Simulation summary

At the GGA-PBEsol level, rhombohedral Ge<sub>3</sub>Si<sub>3</sub>N<sub>8</sub> [R3] (under biaxial strain of -1.5% in the (0001) plane) shows a static dielectric constant κ of 11.

According to r²SCAN+D3(BJ), monoclinic In<sub>2</sub>Se<sub>5</sub> [Cc] (uniaxial strain ε = -3% along [100]) has a longest In–neighbour distance in the first coordination sphere of 2.736 angstrom and a mean transverse strain ε<sub>trans</sub> of 0.747 %.

According to r²SCAN, cubic NaNbO<sub>3</sub> (remark: without LO-TO splitting) has a highest phonon wavenumber at q = 0 (without LO–TO splitting) of 538 cm^-1.

At the DFT-LDA level, monoclinic Ca<sub>2</sub>ScMoO<sub>6</sub> [C2/m] shows a calculated E<sub>gap</sub> of 0.0 eV.

According to SevenNet-l3i5+D3(BJ) (machine-learned potential), trigonal Mg<sub>3</sub>SiS<sub>2</sub>F<sub>6</sub> [P-3m1] has a lowest optical phonon frequency at Γ (imaginary shown as negative) of -179.8 cm^-1.

According to GGA-PBEsol, monoclinic Y<sub>4</sub>CoNi<sub>3</sub>Sn<sub>2</sub> [Cm] has a DOS within ~0.2 eV of E<sub>F</sub> of 0.663 states/eV per atom.

According to HSE, rhombohedral BaBi<sub>2</sub>Sc<sub>2</sub>Se<sub>7</sub> [R32] has a calculated lowest direct bandgap of 2.942 eV.

According to r²SCAN, tetragonal FeNi<sub>9</sub>Cu<sub>2</sub> [P4/mmm] (uniaxial strain ε = -2.4% along [001]) has a DOS within ~0.4 eV of E<sub>F</sub> of 0.886 states/eV per atom, a DOS spin polarization near E<sub>F</sub> of -64.40 %, a largest local magnetic moment (spin contribution) of 3.106 μB, an E<sub>strained</sub> − E<sub>unstrained</sub> of 2.507 meV atom⁻¹ and an applied uniaxial stress (σ > 0 for tension) of -3.037 GPa.